Calculated properties

Formula & Symmetry & Theory & Theoretical max. energy gap near EF [eV] & Theoretical occupied-unoccupied gap [eV] \\
\hline
monoclinic MgCd2ZnO4 (magnesium cadmium zinc oxide) & No. 8 & DFT-PBEsol & 0.459 & 0.459 \\